Relaxed structures from a DFT study of Si on In's site at the In core of the Lomer edge dislocation in InP (F-43m)

They can include metastable forms and reference structures, such as a clean host or a free molecule. Learned potentials proposed many of the starting structures, and made any amorphous part.

The defect in the dipole's cell (In279P280Si, charge +1), relaxed in r2SCAN:
560
Lattice="20.6708 -20.9767 -2.0937 20.6722 20.9767 2.0832 0 0 16.707" pbc="T T T"
In 20.691 -18.764 -0.006
P 22.848 -17.254 -0.006
P 18.724 -17.206 -0.006
In 21.266 -12.774 -0.005
In 25.405 -12.808 -0.007
In 17.208 -12.642 -0.004
In 13.131 -12.443 -0.004
P 27.586 -11.388 -0.025
P 23.357 -11.268 -0.008
P 19.287 -11.201 -0.005
P 11.022 -11.091 -0.003
P 15.233 -11.093 -0.005
In 8.951 -6.915 -0.003
In 13.092 -6.914 -0.004
In 17.191 -6.833 -0.005
In 21.205 -6.743 -0.006
In 25.365 -6.744 -0.008
In 29.585 -6.651 -0.008
In 33.802 -6.651 -0.009
P 11.021 -5.53 -0.003
P 6.93 -5.434 -0.002
P 15.114 -5.435 -0.004
P 19.129 -5.229 -0.006
P 23.245 -5.233 -0.007
P 27.419 -5.178 -0.008
P 35.968 -5.179 -0.01
P 31.694 -5.061 -0.008
In 9.653 -1.226 -0.004
In 12.39 -1.227 -0.003
In 5.699 -0.863 -0.001
In 16.345 -0.863 -0.005
In 1.55 -0.776 -0.001
In 20.494 -0.776 -0.005
In 24.695 -0.737 -0.006
In 38.692 -0.737 -0.01
In 28.973 -0.645 -0.007
In 34.415 -0.645 -0.009
P 11.022 3.419 1.87
In 8.445 2.043 2.043
In 13.601 2.042 2.042
P 20.227 -20.211 2.083
In 23.114 -15.784 2.086
In 18.997 -15.741 2.084
P 25.271 -14.308 2.085
P 21.106 -14.248 2.083
P 17.115 -14.076 2.085
In 19.297 -9.755 2.083
In 23.367 -9.763 2.08
In 27.562 -9.818 2.071
In 11.022 -9.687 2.085
In 15.217 -9.69 2.084
P 8.922 -8.318 2.087
P 13.121 -8.318 2.085
P 17.274 -8.253 2.085
P 25.465 -8.272 2.075
P 21.318 -8.222 2.082
P 29.622 -8.211 2.078
In 11.022 -4.123 2.085
In 7.062 -4.019 2.085
In 14.982 -4.019 2.084
In 18.904 -3.769 2.085
In 23.024 -3.746 2.082
In 27.267 -3.663 2.081
In 36.121 -3.664 2.079
In 31.694 -3.509 2.081
P 9.068 -2.573 2.083
P 12.976 -2.574 2.083
P 5.251 -2.283 2.091
P 16.792 -2.283 2.088
P 20.889 -2.227 2.084
P 25.052 -2.21 2.082
P 38.335 -2.21 2.078
P 29.367 -2.116 2.081
P 34.02 -2.116 2.079
In 4.178 2.171 2.089
In 17.867 2.171 2.085
In 22.025 2.212 2.082
In 26.109 2.253 2.082
In 37.279 2.253 2.078
In 29.919 2.764 2.08
In 33.469 2.764 2.08
P 6.42 3.626 2.098
P 15.625 3.626 2.095
P 19.868 3.723 2.083
P 23.992 3.77 2.082
P 27.811 4.076 2.081
P 35.576 4.076 2.08
P 31.694 4.478 2.08
In 8.993 7.976 2.094
In 13.052 7.975 2.093
In 17.311 8.169 2.084
In 21.451 8.203 2.083
In 25.507 8.334 2.082
In 29.584 8.534 2.081
P 11.023 9.608 2.084
P 15.129 9.588 2.067
P 19.359 9.709 2.082
P 23.429 9.775 2.082
P 27.483 9.883 2.081
In 25.525 14.143 2.081
In 17.351 14.232 2.083
In 21.511 14.233 2.083
P 19.471 15.744 2.083
P 23.586 15.747 2.082
In 11.022 4.854 4.135
In 20.695 -18.765 4.172
P 22.853 -17.26 4.171
P 18.725 -17.209 4.171
In 21.256 -12.772 4.172
In 25.388 -12.801 4.174
In 17.203 -12.642 4.173
In 13.13 -12.442 4.174
P 27.551 -11.35 4.171
P 23.342 -11.261 4.171
P 19.28 -11.199 4.173
P 11.022 -11.089 4.175
P 15.23 -11.092 4.174
In 8.953 -6.912 4.175
In 13.091 -6.911 4.174
In 17.188 -6.831 4.173
In 21.203 -6.743 4.171
In 25.364 -6.745 4.165
In 29.583 -6.652 4.168
In 33.804 -6.653 4.168
P 11.022 -5.525 4.175
P 6.932 -5.43 4.176
P 15.111 -5.43 4.174
P 19.128 -5.229 4.173
P 23.244 -5.233 4.169
P 27.418 -5.179 4.168
P 35.969 -5.179 4.166
P 31.694 -5.064 4.167
In 9.654 -1.22 4.166
In 12.39 -1.221 4.166
In 1.56 -0.773 4.177
In 5.732 -0.838 4.168
In 16.312 -0.838 4.165
In 20.484 -0.774 4.173
In 24.691 -0.737 4.17
In 38.696 -0.737 4.167
In 28.971 -0.646 4.17
In 34.417 -0.646 4.168
P 7.959 0.645 4.153
P 14.085 0.644 4.152
P 3.751 0.732 4.18
P 18.293 0.732 4.175
P 22.488 0.766 4.171
P 26.702 0.828 4.17
P 36.685 0.829 4.167
P 30.577 1.38 4.168
P 32.81 1.38 4.168
In 6.636 5.11 4.191
In 15.408 5.11 4.189
In 19.602 5.192 4.175
In 23.719 5.235 4.172
In 27.699 5.511 4.17
In 35.689 5.511 4.168
In 31.694 5.832 4.169
P 8.909 6.446 4.187
P 13.136 6.445 4.186
P 17.445 6.669 4.176
P 21.61 6.729 4.172
P 25.6 6.9 4.17
P 29.589 7.141 4.169
P 33.798 7.142 4.168
In 11.023 11.174 4.182
In 15.154 11.159 4.163
In 19.35 11.213 4.171
In 23.419 11.222 4.17
In 27.499 11.287 4.17
P 17.251 12.704 4.166
P 25.442 12.724 4.17
P 13.094 12.765 4.171
P 21.398 12.755 4.171
In 19.692 17.231 4.171
In 23.812 17.207 4.172
P 21.827 18.75 4.172
P 11.022 3.225 6.221
P 20.226 -20.211 6.26
In 23.115 -15.785 6.259
In 18.996 -15.742 6.26
P 25.274 -14.312 6.258
P 21.106 -14.249 6.26
P 17.115 -14.077 6.261
In 19.292 -9.752 6.261
In 23.359 -9.758 6.259
In 27.546 -9.794 6.258
In 11.022 -9.685 6.263
In 15.214 -9.687 6.262
P 8.924 -8.315 6.265
P 13.12 -8.314 6.264
P 25.451 -8.259 6.259
P 17.27 -8.249 6.262
P 21.311 -8.217 6.261
P 29.621 -8.207 6.258
In 11.022 -4.111 6.26
In 7.065 -4.011 6.262
In 14.979 -4.011 6.261
In 18.895 -3.761 6.259
In 23.023 -3.747 6.259
In 27.265 -3.665 6.258
In 36.122 -3.665 6.256
In 31.694 -3.511 6.257
P 9.068 -2.561 6.259
P 12.976 -2.561 6.259
P 5.26 -2.269 6.26
P 16.784 -2.269 6.257
P 20.886 -2.226 6.261
P 25.05 -2.21 6.259
P 38.337 -2.21 6.255
P 29.366 -2.117 6.258
P 34.021 -2.117 6.256
In 8.505 2.018 6.257
In 13.539 2.019 6.255
In 4.202 2.18 6.267
In 17.843 2.18 6.263
In 22.02 2.211 6.26
In 26.108 2.251 6.259
In 37.28 2.252 6.255
In 29.919 2.763 6.257
In 33.469 2.763 6.257
P 6.453 3.61 6.266
P 15.591 3.61 6.264
P 19.862 3.716 6.261
P 23.991 3.767 6.259
P 27.811 4.075 6.257
P 35.576 4.075 6.256
P 31.694 4.477 6.257
In 8.941 8.02 6.274
In 13.104 8.019 6.273
In 17.328 8.176 6.265
In 21.46 8.204 6.261
In 25.512 8.334 6.259
In 29.586 8.534 6.258
P 11.023 9.606 6.265
P 15.165 9.626 6.263
P 19.374 9.715 6.262
P 23.436 9.778 6.26
P 27.486 9.885 6.259
In 25.528 14.146 6.258
In 17.352 14.231 6.256
In 21.513 14.234 6.259
P 19.472 15.743 6.258
P 23.588 15.748 6.261
In 20.695 -18.765 8.348
P 22.853 -17.26 8.347
P 18.725 -17.209 8.348
In 21.256 -12.773 8.347
In 25.388 -12.801 8.343
In 17.204 -12.643 8.349
In 13.13 -12.443 8.35
P 27.551 -11.35 8.344
P 23.342 -11.261 8.346
P 19.28 -11.199 8.349
P 15.23 -11.092 8.349
In 21.199 -6.739 8.349
In 29.583 -6.652 8.347
In 33.805 -6.652 8.346
P 19.123 -5.222 8.349
P 27.417 -5.178 8.348
P 35.97 -5.179 8.346
P 31.694 -5.064 8.347
In 16.316 -0.841 8.349
In 20.483 -0.771 8.348
In 24.691 -0.737 8.347
In 38.696 -0.737 8.343
In 28.971 -0.646 8.346
In 34.417 -0.646 8.344
P 14.102 0.632 8.35
P 18.294 0.734 8.348
P 22.489 0.765 8.348
P 26.703 0.827 8.347
P 36.685 0.828 8.343
P 30.578 1.379 8.345
P 32.81 1.379 8.345
In 15.399 5.106 8.349
In 19.6 5.192 8.349
In 23.72 5.234 8.348
In 27.7 5.51 8.346
In 35.688 5.51 8.345
In 31.694 5.831 8.345
P 17.441 6.664 8.349
P 21.61 6.727 8.348
P 25.601 6.899 8.347
P 29.589 7.141 8.346
P 33.798 7.141 8.345
In 19.358 11.219 8.35
In 23.424 11.225 8.348
In 27.501 11.289 8.348
P 17.266 12.718 8.35
P 25.446 12.728 8.348
P 21.405 12.759 8.35
In 19.693 17.23 8.349
In 23.821 17.216 8.346
P 21.83 18.75 8.349
P 11.022 -11.09 8.351
In 8.954 -6.906 8.352
In 13.089 -6.906 8.351
In 17.186 -6.828 8.35
In 25.363 -6.744 8.352
P 11.021 -5.516 8.351
P 6.933 -5.425 8.352
P 15.11 -5.426 8.35
P 23.242 -5.232 8.35
In 9.653 -1.216 8.35
In 12.391 -1.217 8.351
In 1.561 -0.77 8.353
In 5.727 -0.841 8.352
P 7.941 0.632 8.351
P 3.75 0.734 8.353
In 11.022 4.809 8.351
In 6.645 5.105 8.352
P 8.917 6.441 8.351
P 13.127 6.441 8.35
In 11.023 11.176 8.351
In 15.17 11.183 8.35
P 13.095 12.769 8.351
P 20.228 -20.21 10.437
In 23.114 -15.784 10.432
In 18.997 -15.741 10.436
P 25.271 -14.308 10.432
P 21.106 -14.248 10.435
P 17.116 -14.077 10.437
In 19.296 -9.754 10.437
In 23.366 -9.762 10.437
In 27.562 -9.817 10.445
In 11.022 -9.686 10.439
In 15.216 -9.688 10.437
P 8.923 -8.316 10.438
P 13.12 -8.316 10.437
P 17.272 -8.251 10.437
P 25.464 -8.272 10.441
P 21.317 -8.221 10.436
P 29.622 -8.211 10.437
In 11.022 -4.11 10.442
In 7.066 -4.01 10.441
In 14.979 -4.011 10.439
In 18.895 -3.76 10.439
In 23.021 -3.744 10.437
In 27.265 -3.663 10.435
In 36.122 -3.663 10.434
In 31.694 -3.509 10.434
P 9.068 -2.56 10.442
P 12.976 -2.561 10.443
P 5.26 -2.269 10.445
P 16.783 -2.268 10.441
P 20.885 -2.224 10.436
P 25.05 -2.209 10.436
P 38.337 -2.209 10.433
P 29.366 -2.116 10.435
P 34.021 -2.116 10.433
In 8.505 2.018 10.446
In 13.539 2.019 10.444
In 4.202 2.18 10.438
In 17.843 2.18 10.434
In 22.02 2.211 10.436
In 26.108 2.251 10.435
In 37.279 2.252 10.432
In 29.919 2.763 10.434
In 33.469 2.763 10.433
P 6.453 3.61 10.437
P 15.591 3.61 10.435
P 19.862 3.716 10.436
P 23.991 3.767 10.436
P 27.812 4.074 10.434
P 35.576 4.075 10.433
P 31.694 4.477 10.434
In 8.941 8.019 10.428
In 13.104 8.019 10.428
In 17.328 8.175 10.434
In 21.46 8.204 10.436
In 25.512 8.334 10.435
In 29.586 8.534 10.434
P 11.022 9.606 10.437
P 15.165 9.626 10.436
P 19.373 9.715 10.437
P 23.436 9.777 10.435
P 27.486 9.884 10.435
In 25.53 14.149 10.436
In 17.353 14.232 10.443
In 21.517 14.238 10.438
P 19.473 15.745 10.44
P 23.592 15.754 10.437
P 11.022 3.225 10.48
In 20.691 -18.764 12.526
P 22.848 -17.253 12.525
P 18.724 -17.206 12.526
In 21.265 -12.774 12.524
In 25.405 -12.808 12.523
In 17.208 -12.642 12.526
In 13.131 -12.443 12.527
P 27.586 -11.388 12.54
P 23.356 -11.267 12.525
P 19.287 -11.202 12.525
P 11.022 -11.091 12.527
P 15.233 -11.093 12.525
In 8.952 -6.912 12.527
In 13.091 -6.911 12.526
In 17.189 -6.831 12.526
In 21.204 -6.743 12.524
In 25.365 -6.744 12.525
In 29.585 -6.65 12.522
In 33.803 -6.651 12.522
P 11.021 -5.526 12.526
P 6.932 -5.43 12.527
P 15.112 -5.431 12.525
P 19.128 -5.229 12.523
P 23.244 -5.233 12.524
P 27.418 -5.178 12.523
P 35.969 -5.178 12.522
P 31.694 -5.061 12.522
In 9.654 -1.22 12.535
In 12.39 -1.221 12.536
In 1.561 -0.772 12.529
In 5.732 -0.838 12.537
In 16.311 -0.838 12.533
In 20.483 -0.772 12.524
In 24.691 -0.736 12.524
In 38.696 -0.736 12.521
In 28.971 -0.645 12.523
In 34.417 -0.645 12.522
P 7.959 0.645 12.55
P 14.085 0.645 12.548
P 3.752 0.733 12.526
P 18.292 0.733 12.522
P 22.487 0.766 12.525
P 26.702 0.829 12.524
P 36.685 0.829 12.521
P 30.578 1.38 12.523
P 32.81 1.381 12.523
In 6.636 5.11 12.513
In 15.408 5.11 12.51
In 19.602 5.192 12.522
In 23.719 5.235 12.524
In 27.699 5.51 12.522
In 35.689 5.511 12.521
In 31.694 5.831 12.522
P 8.909 6.446 12.516
P 13.136 6.445 12.515
P 17.445 6.668 12.523
P 21.61 6.728 12.524
P 25.6 6.9 12.523
P 29.589 7.141 12.523
P 33.798 7.141 12.521
In 11.023 11.174 12.519
In 15.154 11.159 12.537
In 19.35 11.214 12.527
In 23.42 11.223 12.524
In 27.5 11.288 12.523
P 17.252 12.704 12.533
P 25.443 12.726 12.523
P 13.094 12.765 12.53
P 21.399 12.756 12.525
In 19.695 17.233 12.526
In 23.821 17.217 12.526
P 21.831 18.752 12.524
In 11.022 4.854 12.566
P 20.221 -20.21 14.613
In 23.146 -15.784 14.613
In 19.011 -15.74 14.613
P 21.13 -14.25 14.613
P 25.331 -14.318 14.612
P 17.125 -14.078 14.614
In 19.298 -9.754 14.613
In 23.367 -9.763 14.612
In 27.559 -9.811 14.611
In 11.022 -9.687 14.615
In 15.217 -9.69 14.614
P 8.922 -8.318 14.615
P 13.121 -8.318 14.614
P 17.274 -8.253 14.613
P 25.463 -8.269 14.612
P 21.319 -8.222 14.612
P 29.622 -8.209 14.611
In 11.022 -4.123 14.616
In 7.062 -4.019 14.617
In 14.982 -4.019 14.616
In 18.905 -3.769 14.611
In 23.025 -3.746 14.612
In 27.267 -3.663 14.611
In 36.12 -3.663 14.609
In 31.694 -3.508 14.61
P 9.068 -2.573 14.618
P 12.976 -2.574 14.618
P 5.251 -2.283 14.613
P 16.793 -2.283 14.61
P 20.889 -2.227 14.612
P 25.052 -2.209 14.612
P 38.335 -2.209 14.608
P 29.367 -2.115 14.611
P 34.02 -2.115 14.61
In 4.178 2.172 14.617
In 17.867 2.172 14.613
In 22.024 2.213 14.614
In 26.109 2.253 14.613
In 37.279 2.253 14.61
In 29.919 2.764 14.611
In 33.469 2.764 14.611
P 6.42 3.626 14.606
P 15.624 3.626 14.604
P 19.868 3.723 14.614
P 23.992 3.77 14.614
P 27.811 4.076 14.612
P 35.576 4.076 14.61
P 31.694 4.478 14.611
In 8.992 7.975 14.608
In 13.052 7.975 14.607
In 17.311 8.169 14.614
In 21.451 8.203 14.613
In 25.508 8.334 14.611
In 29.584 8.534 14.611
P 11.022 9.608 14.618
P 15.13 9.588 14.632
P 19.359 9.709 14.616
P 23.429 9.775 14.612
P 27.483 9.883 14.611
In 25.527 14.146 14.611
In 17.352 14.233 14.616
In 21.512 14.234 14.613
P 19.471 15.744 14.614
P 23.587 15.748 14.61
In 8.445 2.043 14.66
In 13.601 2.042 14.658
P 11.021 3.419 14.831
P 7.92 0.604 16.705
P 14.124 0.604 16.703
P 3.738 0.73 16.706
P 18.306 0.73 16.702
P 22.494 0.766 16.701
P 26.705 0.829 16.701
P 36.683 0.83 16.697
P 30.578 1.381 16.699
P 32.81 1.381 16.699
Si 11.021 4.855 16.704
In 6.689 5.065 16.705
In 15.356 5.065 16.703
In 19.569 5.192 16.702
In 23.704 5.236 16.701
In 27.693 5.512 16.7
In 35.695 5.512 16.698
In 31.694 5.833 16.699
P 9.11 6.299 16.705
P 12.934 6.299 16.704
P 17.384 6.659 16.703
P 21.585 6.726 16.702
P 25.59 6.899 16.7
P 29.586 7.14 16.699
P 33.801 7.141 16.698
In 11.023 11.178 16.704
In 15.157 11.165 16.703
In 19.349 11.214 16.702
In 23.418 11.222 16.7
In 27.498 11.287 16.7
P 17.253 12.707 16.703
P 25.442 12.724 16.699
P 13.094 12.768 16.704
P 21.397 12.755 16.701
In 19.691 17.231 16.702
In 23.811 17.207 16.699
P 21.827 18.75 16.7
